| Compound | Space group | Case | Functional | Remark | γ_surf [J/m^2] | measured |
|---|---|---|---|---|---|---|
| B1 LiBr (0 0 1) surface | - | 8.1 Å thin film | SCAN | doubtful: it includes the strain energy of another functional's geometry | 0.16 | - |
| CoCuTe₄ (0 0 1) surface | P2₁/c | 9.5 Å thin film | DFT-PBE | doubtful: it includes the strain energy of another functional's geometry | 0.31 | - |
| PdAuSn2 | P-3m1 | (11-20) surface, 4.2 Å film | DFT (LDA) | doubtful: it includes the strain energy of another functional's geometry | 0.94 | - |
| ordered Hf₀.₅Ti₀.₅N (1 0 0) surface | P4/nmm | 4.7 Å thin film | DFT-PBE | - | 2.69 | - |
| RuSe₂ (0 0 1) surface | Pa3̄ | 8.9 Å thin film | PET-MAD-S 1.6 (machine-learned potential) | - | 1.07 | - |
| La₃ScGe₃ (112̄0) surface | P6̄m2 | 11.7 Å thin film | DFT-PBE | - | 0.91 | - |
| HfVO₄ (0 1 0) surface | Pc | 9.9 Å thin film | PET-OMat-S (machine-learned potential) | - | 1.36 | - |
| TiTaSi₄ (0 1 0) surface | Amm2 | 7.1 Å thin film | DFT-PBEsol | - | 2.00 | - |
| β-NaFeO2-type MgSiN₂ (0 1 0) surface | - | 16.2 Å thin film | DFT (r2SCAN) | - | 2.19 | - |
| ordered ZnS₀.₅Se₀.₅ (112̄0) surface | P3m1 | 3.8 Å thin film | DFT (LDA) | - | 0.46 | - |
| TiS (112̄0) surface | P6̄m2 | 6.5 Å thin film | DFT-PBE | - | 1.59 | - |
| GaAlInP₃ (112̄0) surface | P3m1 | 5.9 Å thin film | SevenNet-l3i5 (machine-learned potential) | - | 0.71 | - |
| Ta₂NbN₃ (0 1 0) surface | Amm2 | 8.8 Å thin film | DFT-PBEsol | - | 3.38 | - |
| zinc-blende InP (1 1 0) surface | - | 10.5 Å thin film | PET-OMat-S (machine-learned potential) | - | 0.59 | surface energy = 0.86 J/m² (single crystal, (110) face, indentation bend fracture) |
| wurtzite GaAs | P63mc | (11-20) surface, 12.0 Å film | MACE-MPA-0 (machine-learned potential) | - | 0.52 | GaAs (zinc-blende, F-43m): surface energy = 0.86 J/m² ((110) face) |
| rutile CrO2 | P42/mnm | (100) surface, 11.1 Å film | vdW-DF-cx | doubtful: it includes the strain energy of another functional's geometry | 1.47 | - |
| L10 NiFe (1 1 0) surface | - | 7.1 Å thin film | CHGNet 0.3.0 (machine-learned potential) | - | 1.37 | - |
| Hf₄AgCu (1 0 0) surface | C2/m | 11.3 Å thin film | DFT-PBEsol | - | 2.87 | - |
| TiFe₃Co₂ (1 0 0) surface | Cmmm | 6.0 Å thin film | PET-OMat-S (machine-learned potential) | - | 2.33 | - |
| AgAl₃ (0 0 1) surface | C2/m | 4.8 Å thin film | EAM (force field) | - | 1.06 | - |
| MgCdZnTe₃ (112̄0) surface | P3m1 | 6.8 Å thin film | MACE-MPA-0 (machine-learned potential) | - | 0.22 | - |
| ordered In₀.₂₅Ga₀.₇₅As (0 1 0) surface | Cm | 8.3 Å thin film | DFT-PBE | - | 0.42 | - |
| Mg₃Ru₂ (0 0 1) surface | P4₁32 | 6.9 Å thin film | DFT-PBE | doubtful: it includes the strain energy of another functional's geometry | 1.53 | - |
| AgCuIn4 | I422 | (100) surface, 10.3 Å film | PBE+D3(BJ) | doubtful: it includes the strain energy of another functional's geometry | 0.89 | - |